PBE+D3(BJ) predicts that the point defect Cl(Te) (site 2 of 3) in Sb2TeSe (P3m1) (1-in-9 replacement) has a unit cell dimension a of 4.198 Å, a c-axis length of 22.59 Å, a doped-site bond distance d_avg, averaged over the 3 nearest neighbours of 2.944 Å and a per-atom volume change ΔV/V_0 of 0.029 %.
PBE+D3(BJ) predicts that a sheet of NbSe2 (P63/mmc) (4 layers) has a mean nearest-neighbor separation of 2.594 Å, a thickness t measured between outermost atomic centres of 21.75 Å and a mean layer spacing of 6.121 Å.